## H_i defect in amorphous In-W oxide, cation ratio In:W = 14:1, independent structural model 3 with 156 atoms
r2SCAN + transition-state theory results
remark: a learned potential made the glass; not checked against measurements
ratio of the proton's diffusivity to the deuteron's (at 100 °C): 2.6
ratio of the proton's diffusivity to the deuteron's (at 200 °C): 2.0
ratio of the proton's diffusivity to the deuteron's (at 300 °C): 1.7
ratio of the proton's diffusivity to the deuteron's (at 400 °C): 1.6